Calculated properties

## Cl-transfer step from adsorbed BHCl₂ to the Ir(111) surface, BHCl₂* → BHCl* + Cl*
rev-vdW-DF2 results
B-Cl distance in the transition state (breaking bond): 2.31 Å
magnitude of the transition state's imaginary frequency (rigid slab): 147 cm-1
net Bader charge on the adsorbate in the transition state: -0.18 e
zero-point correction to the forward barrier: -0.02 eV